Simulation summary

compound; system; functional; remark; net Bader charge on the Ni atom [e]; total Bader charge of the ligands [e]; outward displacement of the Ni atom [angstrom]; shortest Ni–surface bond length [angstrom]; number of unbroken bonds between the Ni atom and the surface
clean NiO(100); "top Ni atom (originally bonded to 5 O) carrying 2 tfac (the surface has 2 H on its O atoms; tfac = trifluoroacetylacetonate), 1.38 nm² slab cell"; r2SCAN+rVV10; crowded by its periodic images; 1.30; -1.55; 2.08; 1.98; 1